Calculated properties

At the HSE level, YAlB2O6 in R-3 shows a theoretical density of 3.992 g/cm^3, an avg. NN distance r_NN of 1.520 Å, a unit-cell parameter a of 4.694 Å, a c of 15.27 Å and an average Al-site bond length (6 nearest neighbors) of 1.914 Å. According to r²SCAN, ordered Al0.2Sc0.8N in I4/m has a theoretical density of 4.220 g/cm^3, an avg. NN distance r_NN of 2.162 Å, a unit-cell parameter a of 6.988 Å, a c of 4.461 Å and an average Al-site bond length (6 nearest neighbors) of 2.163 Å. At the r²SCAN level, SrMgHg2In2 in P-3m1 shows a theoretical density of 7.852 g/cm^3, an avg. NN distance r_NN of 3.003 Å, a unit-cell parameter a of 4.875 Å, a c of 7.633 Å and an average Hg-site bond length (7 nearest neighbors) of 3.090 Å. At the r²SCAN level, TaPt6Ga in Cmmm shows a theoretical density of 19.20 g/cm^3, an avg. NN distance r_NN of 2.746 Å, a unit-cell parameter a of 5.588 Å, a b of 16.71 Å and a c of 7.899 Å. At the r²SCAN level, Zr3TiSb2As2 in P-3m1 (P3m1 ordered phase, 5% dissimilar pairs) shows a theoretical density of 6.867 g/cm^3, an avg. NN distance r_NN of 2.717 Å, a unit-cell parameter a of 3.892 Å and a c of 26.36 Å. At the r²SCAN level, CdSc2Ni in P4/mmm shows a theoretical density of 5.777 g/cm^3, an avg. NN distance r_NN of 2.827 Å, a unit-cell parameter a of 3.228 Å, a c of 7.201 Å and an average Cd-site bond length (12 nearest neighbors) of 3.137 Å. According to r²SCAN, Cs3WO8 in I-42m has a theoretical density of 5.136 g/cm^3, an avg. NN distance r_NN of 2.019 Å, a unit-cell parameter a of 7.350 Å, a c of 8.504 Å and an average W-site bond length (8 nearest neighbors) of 1.980 Å. According to r²SCAN, Sc2PdAu in P4/mmm has a theoretical density of 8.725 g/cm^3, an avg. NN distance r_NN of 2.892 Å and an average Au-site bond length (14 nearest neighbors) of 3.120 Å.